Calculated properties

Formula, Space group, Case, Method, Remark, Result
3R-MoSSe, -, at 6 GPa, r2SCAN+D3(BJ), -, lowest optical phonon at the zone centre (negative if imaginary) 219.7 cm⁻¹
cubic K3TlF4, No. 221, -, r2SCAN+D3(BJ)-ATM, -, electron effective mass 0.69 electron masses
trigonal ZnHg5S2Te4, No. 156, -, DFT (LDA), doubtful: it includes the strain energy of another functional's geometry, formation energy -0.19 eV per atom
orthorhombic Sr2Au, No. 58, -, MACE-MPA-0 (machine-learned potential), -, volume 42.0 Å³ per atom
tetragonal MgHf2Sn, No. 123, -, DFT-PBEsol, -, bulk modulus 98 GPa
hexagonal Ni3In2Bi, No. 191, -, SCAN+rVV10, -, formation energy -0.08 eV per atom
orthorhombic TaTi3Au2, No. 38, -, r2SCAN+D3(BJ)-ATM+SOC, -, volume 16.8 Å³ per atom
Cs2RuCl6, Fm-3m, -, DFT-r2SCAN, -, magnetic moment 0.22 μB per atom